Calculated properties

Within optB88-vdW//rev-vdW-DF2, the elementary step CH₃CH(CH₃)OH* → CH₃CH(CH₃)O* + H* on CO-covered Ru(0001) with 9.8 preadsorbed CO per nm² (1.02 nm² cell) (remark: the same calculation in rev-vdW-DF2 missed its lab check on clean surfaces' barriers; the barrier may be too high, as the path starts above the reactants' lowest state) is found to have an activation energy (E_a) relative to the adsorbed reactant state of 1.07 eV and an E_TS(covered) − E_TS(clean), both relative to the gas phase of 0.12 eV.